{"compound": "CaO3", "space_group": "Aea2, no. 41", "method": "Hartree-Fock", "computed energy gap [eV]": 14.55}
{"compound": "MgHfZn", "space_group": "P4/nmm, no. 129", "method": "DFT-r2SCAN", "ρ_0λ along c [10⁻¹⁶ Ω m²]": 20.19}